DFT results

YbU2ON2 in I4/mmm, No. 139 / PBEsol, at 300 K with vibrations / V(300 K) from PBEsol including phonons 13.73 Å^3/atom
Lu2HfO4S in Cmc21, No. 36 / PBEsol, at 300 K with vibrations / V(300 K) from PBEsol including phonons 13.69 Å^3/atom